Task: estimate the B2GP-PLYP-D3(BJ)//ωB97X-D3(BJ) result for the gas-phase dissociation RhCp(NCMe) → RhCp + MeCN (NCMe: acetonitrile) (remark: not checked against measurements).
Answer: BDE at 0 K 1.20 eV

Q: What does PBE0-D3(BJ)//ωB97X-D3(BJ) give for the dissociation of TaCl5(NH3) into TaCl4(NH3) and Cl in the gas phase (remark: not checked against measurements)?
A: The BDE at 0 K is 3.76 eV.